First-principles data

Stillinger-Weber (force field) predicts that Cd6Zn6S9TeSe2 (space group P31m) has a G_VRH of 37.33 GPa, an E_Hill of 95.73 GPa, a highest Γ-point phonon frequency of the simulation cell of 440.2 cm⁻¹, an E_mix (ref. Cd2Zn2S3Se and Cd2Zn2S3Te, both P3m1) of -0.298 meV per atom, a Poisson's ratio from the Hill-averaged bulk and shear moduli of 0.282 and a longitudinal wave velocity of the polycrystalline aggregate of 5.036 km/s.